Computed values

Formula	Space group	Functional	Remark	ω_max(Γ) [cm^-1]
trigonal ordered In0.5Ga0.5Sb	#156	PBEsol	without LO-TO splitting	207